First-principles data

formula; case; theory; remark; result
gas-phase silylation Mo((CH3)3CN)2(N(CH3)2)2 + Si2H6 → Mo((CH3)3CN)2(N(CH3)2)(SiH3) + SiH3N(CH3)2; -; PW6B95-D3(BJ)//ωB97X-D3(BJ); not checked against measurements; H(TS) − H(separated reactants) at 298 K on the singlet (S = 0) surface 51.2 kJ mol⁻¹
gas-phase reaction GaH2(NEtMe) → GaH2(NHMe) + C2H4; -; CCSD(T)//PBE0-D3(BJ); not checked against measurements; single-step barrier height in enthalpy at 298 K 302.6 kJ mol⁻¹
gas-phase reaction RuCpEt(CO)2 + H2O → RuEt(OH)(CO)2 + CpH; -; CCSD(T)//PBE0-D3(BJ); "not checked against measurements; the saddle lies below the separated products; the barrier from the reactants' complex may be much higher"; single-step enthalpy barrier at 298 K from separated reactants 148.3 kJ mol⁻¹
gas-phase reaction Sb(OtBu)3 → Sb(OH)(OtBu)2 + Me2C=CH2; -; PBE0-D3(BJ); not checked against measurements; "single-step barrier height in enthalpy at 298 K 217.7 kJ mol⁻¹; activation entropy ΔS‡ at T = 298 K and p = 1 bar for a single step 15 J/(mol K)"
gas-phase reaction Zr(NMe2)3(NiPr2) → Zr(NHiPr)(NMe2)3 + propene; -; ωB97M-V//PBE0-D3(BJ); not checked against measurements; "single-step barrier height in enthalpy at 298 K 275.9 kJ mol⁻¹; one-step Gibbs energy of the transition state relative to the reactants at 298 K and 1 bar 279 kJ mol⁻¹; one-step Gibbs energy of the transition state relative to the reactants at 500 K and 1 bar 281 kJ mol⁻¹; one-step Gibbs energy of the transition state relative to the reactants at 700 K and 1 bar 282 kJ mol⁻¹"
gas-phase reaction Te(OiPr)2 → Te(OH)(OiPr) + propene; -; ωB97M(2)//PBE0-D3(BJ); not checked against measurements; single-step barrier height in enthalpy at 298 K 236.4 kJ mol⁻¹
gas-phase reaction WH6 + H2O → WH5(OH) + H2; -; ωB97M-V//PBE0-D3(BJ); "not checked against measurements; the reactants first form a complex; the barrier from the reactants' complex may be much higher"; "single-step enthalpy barrier at 298 K from separated reactants -23.7 kJ mol⁻¹; apparent Gibbs free energy barrier of the single step at 298 K and 1 bar, relative to infinitely separated reactants 16 kJ mol⁻¹; apparent Gibbs free energy barrier of the single step at 500 K and 1 bar, relative to infinitely separated reactants 44 kJ mol⁻¹; apparent Gibbs free energy barrier of the single step at 700 K and 1 bar, relative to infinitely separated reactants 70 kJ mol⁻¹"
gas-phase reaction Hf(OtBu)4 + H2S → Hf(OtBu)3(SH) + tBuOH; -; r²SCAN-D4//PBE0-D3(BJ); "not checked against measurements; the saddle lies below the separated products; the barrier from the reactants' complex may be much higher"; single-step enthalpy barrier at 298 K from separated reactants -6.0 kJ mol⁻¹
gas-phase reaction Al(CH3CH(CH2)CH3)Cl2 → AlHCl2 + CH3C(CH2)CH3; -; ωB97M-V//PBE0-D3(BJ); this method missed its lab check on main-group barriers; activation enthalpy of an individual reaction step at 298 K 118.5 kJ mol⁻¹
gas-phase reaction Hf(NMe2)3(StBu) → Hf(NMe2)3(SH) + Me2C=CH2; -; ωB97M-V//PBE0-D3(BJ); not checked against measurements; "single-step barrier height in enthalpy at 298 K 222.1 kJ mol⁻¹; one-step Gibbs energy of the transition state relative to the reactants at 298 K and 1 bar 215 kJ mol⁻¹; one-step Gibbs energy of the transition state relative to the reactants at 500 K and 1 bar 211 kJ mol⁻¹; one-step Gibbs energy of the transition state relative to the reactants at 700 K and 1 bar 208 kJ mol⁻¹"
gas-phase reaction BH2(NHtBu) → BH2(NH2) + Me2C=CH2; -; r²SCAN-D4//PBE0-D3(BJ); not checked against measurements; single-step barrier height in enthalpy at 298 K 306.9 kJ mol⁻¹
gas-phase reaction SnMe3(NiPr2) → SnMe3(NHiPr) + propene; -; ωB97M-V//PBE0-D3(BJ); not checked against measurements; "single-step barrier height in enthalpy at 298 K 249.8 kJ mol⁻¹; one-step Gibbs energy of the transition state relative to the reactants at 298 K and 1 bar 253 kJ mol⁻¹; one-step Gibbs energy of the transition state relative to the reactants at 500 K and 1 bar 254 kJ mol⁻¹; one-step Gibbs energy of the transition state relative to the reactants at 700 K and 1 bar 255 kJ mol⁻¹"
gas-phase reaction In(iPr)3 → InH(iPr)2 + propene; -; CCSD(T)//PBE0-D3(BJ); not checked against measurements; single-step barrier height in enthalpy at 298 K 138.0 kJ mol⁻¹
the gas-phase reaction NbBr5 + NH3 → NbBr4(NH2) + HBr; -; ωB97M(2)//PBE0-D3(BJ); "not checked against measurements; the barrier from the reactants' complex may be much higher"; single-step enthalpy barrier at 298 K from separated reactants 40.3 kJ mol⁻¹
gas-phase abstraction reaction of H atoms with SiH₂I₂ to give SiHI₂ and H₂; -; PBE0-D3(BJ)//ωB97X-D3(BJ); the same calculation in ωB97M-V missed its lab check on activation energies; activation enthalpy at 298 K relative to the separated reactants on the doublet surface -3.0 kJ mol⁻¹
gas-phase addition pathway from WO₂Cl₂ + CH₃OH to WO(CH₃O)(OH)Cl₂; -; CCSD(T)//ωB97X-D3(BJ); "not checked against measurements; its basis overbinds saddles with such heavy atoms, so the barrier is probably too low"; H(TS) − H(separated reactants) at 298 K on the singlet (S = 0) surface 41.7 kJ mol⁻¹
the gas-phase reaction RhCp(cod) + NH3 → Rh(NH2)(cod) + CpH; cod: 1,5-cyclooctadiene; PBE0-D3(BJ); "not checked against measurements; the saddle lies below the separated products; the barrier from the reactants' complex may be much higher"; "single-step enthalpy barrier at 298 K from separated reactants 145.7 kJ mol⁻¹; activation entropy at 298 K and 1 bar for a single step, relative to separated reactants -154 J/(mol K)"
gas-phase reaction AlH2(OtBu) → AlH2(OH) + Me2C=CH2; -; CCSD(T)//PBE0-D3(BJ); not checked against measurements; single-step barrier height in enthalpy at 298 K 256.2 kJ mol⁻¹
the gas-phase reaction SeH(iBu) → SeH2 + Me2C=CH2; -; PBE0-D3(BJ); not checked against measurements; "single-step barrier height in enthalpy at 298 K 253.0 kJ mol⁻¹; activation entropy ΔS‡ at T = 298 K and p = 1 bar for a single step 15 J/(mol K)"
the gas-phase reaction Ni(EtCp)2 → Ni(EtCp)(CH3) + cyclo[C(CH2)CHCHCHCH]; -; rev-vdW-DF2//PBE0-D3(BJ); "the same calculation in ωB97M-V missed its lab check on main-group barriers; the saddle lies below the separated products; a bond opens before this saddle, over an unknown barrier"; activation enthalpy of an individual reaction step at 298 K 230.3 kJ mol⁻¹
gas-phase reaction Al(CH3)BrCl → AlBr + CH3Cl; -; rev-vdW-DF2//PBE0-D3(BJ); the same calculation in ωB97M-V missed its lab check on main-group barriers; activation enthalpy of an individual reaction step at 298 K 372.2 kJ mol⁻¹
gas-phase reaction BiH2(OtBu) → BiH + tBuOH; -; PBE0-D3(BJ); "not checked against measurements; the products need a change of spin"; "single-step barrier height in enthalpy at 298 K 140.9 kJ mol⁻¹; activation entropy ΔS‡ at T = 298 K and p = 1 bar for a single step -1 J/(mol K)"
gas-phase reaction Ru(cyclo[CHCHCHCHN])(EtCp) + Si(OH)4 → Ru(cyclo[CHCHCHCHN])(OSi(OH)3) + EtCpH; "second reactant: a molecular model of a silanol, in a model with no Si-H; surface modeled: silica; EtCpH: 1-ethylcyclopentadiene"; r²SCAN-D4//ωB97X-D3(BJ); "not checked against measurements; the saddle lies below the separated products"; H(TS) − H(separated reactants) at 298 K on the singlet (S = 0) surface 138.2 kJ mol⁻¹
gas-phase reaction SiMe4 + H2O → SiMe3(OH) + CH4; -; ωB97M(2)//PBE0-D3(BJ); "not checked against measurements; the barrier from the reactants' complex may be much higher"; single-step enthalpy barrier at 298 K from separated reactants 204.0 kJ mol⁻¹